Calculated properties

* ZrSbSe4 in C2/m: r²SCAN+rVV10 imaginary dielectric function ε$_2$ (interband only) at 0.5 eV 1.3, imaginary dielectric function ε$_2$ (interband only) at 0.75 eV 3.1, imaginary dielectric function ε$_2$ (interband only) at 1 eV 6.4, imaginary dielectric function ε$_2$ (interband only) at 1.25 eV 4.3, imaginary dielectric function ε$_2$ (interband only) at 1.5 eV 5.5, imaginary dielectric function ε$_2$ (interband only) at 2 eV 8.3
* Zr$_2$PdGa in No. 123: r²SCAN imaginary dielectric function ε$_2$ (interband only) at 3 eV 10, imaginary dielectric function ε$_2$ (interband only) at 5 eV 8.5
* Y2RhPd in Fm-3m: r²SCAN imaginary dielectric function ε$_2$ (interband only) at 3 eV 8.2, imaginary dielectric function ε$_2$ (interband only) at 5 eV 10
* CaMgAu$_4$Sn$_2$ in No. 166: r²SCAN imaginary dielectric function ε$_2$ (interband only) at 0.5 eV 107, imaginary dielectric function ε$_2$ (interband only) at 0.75 eV 101, imaginary dielectric function ε$_2$ (interband only) at 1 eV 44, imaginary dielectric function ε$_2$ (interband only) at 1.25 eV 30, imaginary dielectric function ε$_2$ (interband only) at 1.5 eV 28, imaginary dielectric function ε$_2$ (interband only) at 2 eV 20